Formula & Space group & System & Theory & Remark & Result \\
\hline
ZnSc$_{2}$Se$_{4}$ spinel & - & - & r2SCAN+rVV10 & - & net magnetic moment μ 0.00 Bohr magnetons per atom \\
SrMg5Ge2 & Immm & - & DFT (LDA) & - & ρ$_{calc}$ 3.32 g/cc; E$_{hull}$ (compound itself excluded from the hull) 32 meV atom⁻¹; DOS at E$_{F}$ 0.31 per eV per atom \\
ordered In$_{0.5}$Ga$_{0.5}$O & R32 & - & hybrid DFT (HSE06) & - & calculated band gap 1.23 eV \\
Li$_{4}$Sn$_{3}$Se$_{8}$ & C2/m & - & DFT (r2SCAN) & - & formation energy from the elements -0.80 eV per atom \\
Ti$_{2}$Pt$_{3}$ (010) surface & Cmcm & - & DFT (r2SCAN) & - & workfunction 4.63 eV \\
Ca$_{2}$Pd$_{3}$Ge (0001) surface & R-3m & - & r2SCAN+rVV10 & - & specific surface energy 1.20 J m-2 \\
Mn$_{3}$Co$_{4}$Ga & I4/mmm & - & DFT (r2SCAN) & - & volume per atom 11.7 A^3/atom \\
Sc$_{5}$Bi$_{4}$Te & I4/m & - & r2SCAN+rVV10 & - & calculated band gap 0.00 eV \\
Pr$_{5}$NiSb$_{2}$ & Pbam & - & r2SCAN+rVV10 & - & B$_{0}$ 58 GPa \\
Sn$_{3}$Te$_{4}$ & R-3m & - & optB86b-vdW & - & formation energy from the elements -0.23 eV per atom \\
monoclinic lanthanum orthotantalate & P2$_{1}$/c & - & hybrid DFT (HSE06) & - & calculated direct gap E$_{g}$^dir 5.24 eV; ρ$_{calc}$ 7.79 g/cc; E$_{hull}$ (compound itself excluded from the hull) -54 meV atom⁻¹ \\
Be$_{8}$Sn$_{7}$SiAs$_{16}$ & I-4 & - & r2SCANh & - & formation energy from the elements -0.26 eV per atom \\
AgIn$_{3}$P$_{2}$Te$_{2}$ & P-4m2 & Zn in an interstitial position ($\mathrm{Zn_{i}}$) & r2SCAN+rVV10 & - & V(host + one Zn atom) − V(host) 17.2 Å^3; change in total magnetic moment of the cell on adding one Zn atom 0.00 μ_B \\
BeIn2SiN4 & I-42m & (110) surface & DFT (r2SCAN) & - & specific surface energy 1.56 J m-2 \\
Er2Ti2O7 & Fd-3m & - & hybrid DFT (HSE06) & 4f moments left out & net magnetic moment μ 0.00 Bohr magnetons per atom \\
Y$_{13}$Mg$_{2}$ & P-1 & - & DFT (r2SCAN) & - & formation energy from the elements 0.03 eV per atom \\